Simulation summary

## copper iron sulfide (CuFeS2) (No. 122), (103) surface plane
r²SCAN results
E_surf: 0.79 J m⁻²

## MgCrF6 (No. 148), ion: Li, by: interstitial, directions: 1
a learned potential (on structures that it relaxed and DFT didn't) results
lithium interstitial migration energy along the most favorable pathway (machine-learning potential): 0.78 eV

## TlFeO(CO3) (No. 173)
r2SCAN+U results
maximum on-site magnetic moment: 3.97 Bohr magnetons
μ_0M_s: 0.00 T
magnetic energy difference ΔE = E_other − EFM (lowest-energy other order): -130 meV per magnetic atom

## CrPoI (No. 164)
r2SCAN+rVV10 results
enthalpy of formation: -0.43 eV per atom

## Sr3Nb2CS4 (No. 10)
r²SCAN results
energy above the lowest-energy combination of other phases: 100 meV atom⁻¹
cohesive energy per atom: 5.53 eV per atom
density of states at the Fermi energy: 0.14 per eV per atom

## CoRuS4 (No. 14)
r²SCAN results
enthalpy of formation: -0.57 eV per atom

## CuSnO3 (P63/mmc)
r2SCAN+U results
remark: the magnetic order is undecided
maximum on-site magnetic moment: 0.72 Bohr magnetons
μ_0M_s: 0.22 T
magnitude of the spin polarisation of the Fermi-level density of states: 72 %
magnetic energy difference ΔE = E_other − EFM (lowest-energy other order): 0.5 meV per magnetic atom

## CaSiAs2S6 (No. 1)
r²SCAN results
enthalpy of formation: -0.77 eV per atom